DFT results

SOGGA run on C1 Ge6 Si5 [P3m1], +0.75% uniaxial strain along [0001] finished: elastic strain energy = 0.610 meV atom⁻¹, uniaxial stress (+ tensile, − compressive) = 1.323 GPa
DFT (r2SCAN) run on ZrFe2Sn [Fm-3m] (remark: doubtful: a missing or small moment may come from starting with too little spin, or none) finished: directional harmonic mean hole mass ⟨1/mh*⟩⁻¹ = 0.360 m₀, GH = 117.6 GPa, E_VRH = 291.5 GPa, c11 = 346.0 GPa, c12 = 106.4 GPa
SCAN+rVV10 run on Ba1 H1 Mg1 Sb1 [P4/nmm] finished: directional harmonic mean hole mass ⟨1/mh*⟩⁻¹ = 0.401 m₀
r2SCAN+D3(BJ) run on MgIn2S4 [P63mc], +1% uniaxial strain along [1-100], other dimensions held finished: elastic strain energy = 0.640 meV atom⁻¹, uniaxial stress (+ tensile, − compressive) = 0.948 GPa
DFT (r2SCAN) run on Ca4SeTe3 [Cmmm] finished: lowest Γ-point phonon frequency excluding acoustic modes (imaginary reported as negative) = 62.83 cm⁻¹
MACE-MPA-0 (machine-learned potential) run on Co1 Fe2 Mo1 [P4/mmm] finished: K0 = 160 GPa
HISS run on Fe5 Pd1 Pt2 [Imm2], on the lattice of Mn2Fe5Pd finished: theoretical bandgap = 0.00 eV
DFT (LDA) run on Ge2 S1 Te3 Zn2 [P4/mmm] finished: electronic density of states near the Fermi level (within about 0.2 eV) = 0.261 states/eV per atom
DFT (r2SCAN) run on Pu1 Zn2 [Fd-3m] finished: magnetic moment = 1.86 μB/atom
DFT-PBEsol run on Ca1 O3 Tl1 [Pm-3m] finished: lowest Γ-point phonon frequency excluding acoustic modes (imaginary reported as negative) = -172.4 cm⁻¹
DFT-PBEsol run on zinc(II) sulfide (ZnS) [P3m1], -0.8% biaxial strain in the (11-20) plane finished: directional harmonic mean hole mass ⟨1/mh*⟩⁻¹ = 0.394 m₀, elastic strain energy = 1.315 meV atom⁻¹, mean in-plane stress σ∥ (positive = tensile) = -1.161 GPa [expt.: unstrained ZnS (phase not stated): hole mass 0.57 m_e (weighted average)]
MACE-MPA-0+D3(BJ) (machine-learned potential) run on La3 N1 O1 S2 [C2/m] finished: lowest Γ-point phonon frequency excluding acoustic modes (imaginary reported as negative) = 63.20 cm⁻¹
PET-MAD-S 1.6+D3(BJ) (machine-learned potential) run on Cs3 O4 Ta1 [Imm2] finished: mean atomic volume = 25.3 Å^3/atom
HISS run on Co1 Mn7 [R-3m] finished: magnetic moment = 4.02 μB/atom
hybrid DFT (HSE06) run on Ag3 F1 O4 S1 [P-43m], -3.6% biaxial strain in the (001) plane, other dimensions held finished: electron band mass = 0.45 m₀
DFT-PBEsol run on Cu1 In1 Pd1 Ti1 [F-43m] finished: c44 = 81.84 GPa, Poisson's ratio (Voigt–Reuss–Hill average) = 0.387
DFT-PBEsol run on cubic ZrO2 [Fm-3m] finished: GH = 110.3 GPa, E_VRH = 289.1 GPa, c11 = 548.8 GPa, c12 = 107.2 GPa, c44 = 66.56 GPa [expt.: Young's modulus 210 GPa (cubic), C11 410 GPa (cubic, single crystal, Y2O3-stabilised, 4-20 wt% Y2O3), C12 110 GPa (cubic, single crystal), C44 60 GPa (cubic, single crystal); ZrO2 (monoclinic, P21/c): shear modulus 96 GPa (polycrystal, 298 K)]
DFT-PBEsol run on B3 C1 Fe1 Mn3 [Pm], +1.6% biaxial strain in the (001) plane finished: theoretical bandgap = 0.00 eV
hybrid DFT (HSE06) run on tricopper germanide (Cu3Ge) [Pm-3m] finished: electronic density of states near the Fermi level (within about 0.2 eV) = 0.234 states/eV per atom, mean magnitude of the group velocity on the Fermi surface = 13.04 10⁵ m/s
EAM (force field) run on Al2 Co3 [R-3m], -1.6% uniaxial strain along [0001] finished: mean atomic volume = 13.9 Å^3/atom
DFT (LDA) run on Cu2 Nb1 Ti3 [P4/mmm] finished: mean atomic volume = 14.4 Å^3/atom
rVV10 run on C4H8N3O4As [P1] finished: mean atomic volume = 9.7 Å^3/atom
HSEsol run on kyanite (Al2SiO5) [P-1], -1.2% biaxial strain in the (100) plane finished: theoretical bandgap = 7.78 eV [expt.: unstrained Al2SiO5 (kyanite, P-1): band gap 9.4 eV (300 K, normal-incidence specular reflectance)]
DFT-PBEsol run on Co2 Mo1 Pt1 [I4/mmm], at 2.5 GPa finished: ΔV/V0 = -0.935 %
DFT-PBEsol run on C1 Hf1 N1 Zr1 [P4mm] finished: E_f = -1.49 eV/atom
DFT (r2SCAN) run on Ni1 Pt2 Si3 Zr3 [Imm2], on the lattice of Ti3Pt2NiSi3 finished: electron band mass = 0.95 m₀
hybrid DFT (HSE06) run on Ag1 Au1 Co1 Cu1 Sn4 [Cm] finished: theoretical bandgap = 0.00 eV
RS-DDH run on 6H-carborundum, started as P63mc finished: theoretical bandgap = 3.04 eV [expt.: band gap 3.0 eV (6H, indirect)]
DFT (r2SCAN) run on Hf1 N1 O2 Sc1 [I212121], +1% biaxial strain in the (001) plane finished: electron band mass = 0.69 m₀
SevenNet-l3i5 (machine-learned potential) run on Cd1 Co1 F5 [Immm], +2.4% shear strain between [010] and [001] finished: elastic strain energy = 0.241 meV atom⁻¹, τ_shear = 0.223 GPa
DFT-PBEsol run on SrSn2Se3 [Immm], -1.2% uniaxial strain along [010] finished: mean atomic volume = 27.4 Å^3/atom
rVV10 run on Ta4ReSe10 [Cm] finished: electronic density of states near the Fermi level (within about 0.4 eV) = 0.459 states/eV per atom